We ran HSE on silicon ditelluride [I4̄2d, #122] and found that its computed E_gap is 1.75 eV.
We ran perturbation theory (r2SCAN) on germanium(II) sulfide [R3̄m, #166] (temperature: 300, bands: hse06, carriers: holes, doping: 19) and found that its optical dielectric constant (AMSET input) is 12.3.
When the LiLaMg₂ (331) surface [F4̄3m, #216] is calculated with r²SCAN, the surface energy γ is 0.86 J m⁻².
We ran r2SCAN+rVV10 on the Tl₃AsTe₃ (211) surface [P2₁3, #198] and found that its surface energy γ is 0.35 J m⁻².
When CaLa₄O₆ [C2/m, #12] is calculated with r²SCAN, the atomic volume is 16.8 Å³ per atom.
When Sc2TiB4N [R3m] is calculated with r²SCAN, the ΔEf is -1.22 eV/atom.
We ran r2SCAN+U on PbNiO₂ [C2/c, #15] and found that its net magnetic moment μ is 0.00 μB per atom.
When PdSeS [P2₁/c, #14] (temperature: 300) is calculated with Boltzmann equation in PET-MAD, on a structure that the potential relaxed and DFT didn't, the mean lattice thermal conductivity κL at 300 K (BTE, machine learning potential) is 11.14 W/(m K), the κL along the highest-κL direction (BTE, MLIP, 300 K) is 18.68 W/(m K), the κL along the lowest-κ direction at 300 K (MLIP, BTE) is 0.68 W/(m K), the lattice thermal conductivity anisotropy ratio κ_max/κ_min at 300 K (BTE, machine-learned potential) is 27.63, the mean phonon thermal conductivity κph at 300 K for isotopically pure material (Boltzmann transport, machine-learned force field) is 11.54 W/(m K) and the average phonon linewidth-to-frequency ratio at 300 K from the Boltzmann transport equation with a machine-learned interatomic potential is 0.87 %.
When the Tl₂Si₂O₅ (100) surface [Fm3̄, #202] is calculated with r²SCAN, the valence band maximum below the vacuum level is 5.79 eV.
When ZrSe2S [P21/m] is calculated with G0W0@r2SCAN, the G0W0 Fermi surface complexity factor for electrons is 4.7, the G₀W₀ conduction-band effective mass in the light-mass direction is 0.11 m_e, the me* (G0W0, heaviest direction) is 2.86 m_e, the assured Fermi surface complexity factor for electrons from G0W0 is 4.7 and the assured electron density-of-states effective mass (G0W0) is 0.87 m_e.
We ran Meep, on r2SCAN+U on Ag₂CuO₄ [P1̄, #2] and found that its polarization extinction ratio (PER) of the wire grid at 365 nm is 18.6 dB and its transmittance of the wire-grid polariser at a wavelength of 365 nm is 63 %.
When SrZr₂N₃ [P3̄m1, #164] is calculated with r²SCAN, the spectral width of the transparent region above the lowest plasmon frequency is 0.00 eV, the spectral bandwidth of optical hyperbolicity is 0.00 eV, the chroma C* is 26, the perceptual lightness L* is 40, the a* is 9 and the b* component in CIE L*a*b* color space is -25.
When ZnBeSeS [R3m, #160] (temperature: 300) is calculated with r2SCAN+rVV10, the r2SCAN Boltzmann-transport lattice thermal conductivity κl along the best-conducting direction at 300 K is 32.34 W/(m K), the average LTC at 300 K excluding isotope scattering, from r2SCAN Boltzmann transport calculations is 33.78 W/(m K), the Γ_4ph/Γ_total of heat-carrying phonons at 300 K (r2SCAN, BTE) is 8.9 %, the mean free path above which phonons carry half of the heat at 300 K (Boltzmann transport, r²SCAN) is 216.1 nm, the κ_lat along the a axis at 300 K from the phonon Boltzmann equation in r2SCAN is 32.34 W/(m K) and the r2SCAN lattice thermal conductivity κL in the b direction at 300 K from the phonon Boltzmann equation is 32.34 W/(m K).
We ran r²SCAN on Pd6Ag5Zn [P4/mmm] (spin-orbit: if heavy) and found that its electrical resistivity due to phonon scattering at 300 K in the direction of highest conductivity (r²SCAN plus any spin-orbit coupling correction) is 2.31 μΩ·cm, its r2SCAN electrical resistivity anisotropy ratio (max/min, including any SOC correction) is 1.07, its ρph(77 K) from Ziman's formula (r2SCAN, with any SOC correction) is 0.42 μΩ·cm, its d ln ρe-ph/dT at T = 300 K (r2SCAN, SOC-corrected where applicable) is 0.353 % per K, its Drude relaxation time at 300 K is 47.8 fs and its ħω_p (r²SCAN) is 6.59 eV.
When ScInMoO6 [Pbcn] is calculated with r2SCANh, the net magnetic moment μ is 0.00 μB per atom.
We ran r²SCAN on Al₃BC [P3m1, #156] and found that its compression modulus is 93 GPa.